Simulation summary

formula	space group	case	method	remark	result
gas-phase dissociative ionization e⁻ + GeEtCl → GeCl⁺ + C2H5 + 2 e⁻	-	-	B2GP-PLYP-D3(BJ)//ωB97X-D3(BJ)	not checked against measurements	thermochemical threshold energy at 0 K 9.87 eV
Ag at the Σ5 (001) twist grain boundary in bcc Mo	-	one solute atom per 0.99 nm²	DFT (r2SCAN)	this method missed its lab check	segregation energy from a substitutional site in bulk Mo (negative if bound) (most stable site) -0.98 eV
isolated neutral Zn–Xe diatomic system	-	lowest electronic state obtained, classical binary collision, repulsive part of the potential only, energy in the centre-of-mass frame	scalar-relativistic r²SCAN	not checked against measurements	momentum-transfer cross section (at 100 eV) 4.64 Å²; momentum-transfer cross section (at 300 eV) 2.91 Å²; momentum-transfer cross section (at 1000 eV) 1.63 Å²; momentum-transfer cross section (at 3000 eV) 0.855 Å²
gaseous SnMe3(acac)	-	name: (acetylacetonato)trimethyltin	ωB97M-V//ωB97X-D3(BJ)	-	C 2p share of the orbital emptied by vertical ionization 61 %; O 2p share of the orbital emptied by vertical ionization 34 %; root-mean-square radius of the orbital emptied by vertical ionization 1.8 Å
a-In₂O₃	-	O atom (bonded to 3 In at 2.03 to 2.07 Å) (the higher in coupling of 2 such), undefected host, quenched structure no. 2	HSE06 on r²SCAN geometries	such values missed their lab check; a learned potential made the glass	quadrupole coupling C_Q of ¹⁷O 6.45 MHz
dissociation of adsorbed CH₂CH₂CH₂C into adsorbed CHCH₂CH₂C and H on Ru(0001)	-	-	optB88-vdW//rev-vdW-DF2	not checked against measurements	reaction energy (each species adsorbed separately) -0.12 eV
freestanding (100)-oriented film of GeO₂ in the α-PbO₂ structure (Pbcn, 4 cation layers thick)	-	indexed with a = 4.3 Å, b = 5.3 Å, c = 4.8 Å, no adsorbates	r²SCAN+rVV10	the same calculation in HSE06 missed its lab check; the k-mesh can miss a band edge	ionisation energy (from the bulk band edge, mean of both faces) 9.24 eV
Si	Fd-3m	intrinsic stacking fault on (111), under 3% compressive strain along the plane's normal, counting the work against that constant stress, repeated every 52 Å	TASK on r²SCAN geometries	not checked against measurements	calculated band gap without the fault 0.696 eV
gas-phase dissociative ionization e⁻ + GaBr3(SMe2) → GaBr3 + Me2S⁺ + 2 e⁻	-	-	PBE0-D3(BJ)//ωB97X-D3(BJ)	not checked against measurements	thermochemical threshold energy at 0 K 9.60 eV
interstitial H in amorphous In-Ga-Zn oxide (In:Ga:Zn = 2:1:1)	-	171-atom sample no. 4	hybrid DFT (HSE06)	a learned potential made the glass; not checked against measurements; the RPA puts such levels lower in energy	transition level below conduction band (+1/-1, between each charge's most stable site, counting only the hydride at -1) -0.91 eV; transition level below conduction band (+1/-1, between each charge's most stable site) -0.64 eV
surface reaction COH_ads → CO_ads + H_ads on CoSi₂(110), Co/Si termination	-	-	harmonic transition-state theory on rev-vdW-DF2	this method missed its lab check on barriers	log10 of the forward rate constant in s⁻¹ (200 °C) 7.9; log10 of the forward rate constant in s⁻¹ (300 °C) 8.8; log10 of the forward rate constant in s⁻¹ (400 °C) 9.5; log10 of the backward rate constant in s⁻¹ (300 °C, per site at unit coverages) -3.4
Cl loss from SiCl₃N(C(CH₃)(NCH₃))(CH₃)* to give SiCl₂N(C(CH₃)(NCH₃))(CH₃)* + Cl* on the Ni/Si-terminated (111) facet of NiSi	-	-	rev-vdW-DF2	not checked against measurements; a lower, chelated state may have been missed	reaction energy (each species adsorbed separately) -1.84 eV
dissociation of adsorbed SiHCl₃ into adsorbed SiHCl₂ and Cl on W(110)	-	-	RPBE//rev-vdW-DF2	not checked against measurements	reaction energy (each species adsorbed separately) -2.80 eV
isolated neutral As–Kr diatomic system	-	lowest-energy spin-unrestricted solution found	scalar-relativistic ωB97M-V	unlike r2SCAN's	net number of unpaired spins (0.5 Å apart) 1
gas-phase reaction WOF4(NH3) → WOF4 + NH3	-	-	a collision-limit estimate on ωB97M-V//PBE0-D3(BJ)	not checked against measurements	log10 of an upper bound on the high-pressure rate constant in s⁻¹ (200 °C) 6.0; log10 of an upper bound on the high-pressure rate constant in s⁻¹ (300 °C) 8.0; log10 of an upper bound on the high-pressure rate constant in s⁻¹ (400 °C) 9.3
α-cristobalite SiO2(101) with 4.9 single silanols per nm²	-	C atom (in C12H30HfN3; bonded to 2 H, N and C; one of 6 alike) of the adsorbed product of the step O-H* + Hf(NEt2)4 → O-Hf(NEt2)3* + HNEt2, coverage 0.61 per nm²	r²SCAN ΔSCF on r²SCAN+rVV10 geometries	its lab check passed, but had no case like this; the product may have lower forms	core-level C 1s binding energy (from the vacuum level of the adsorbate-free surface, calibrated to one measured line) 290.52 eV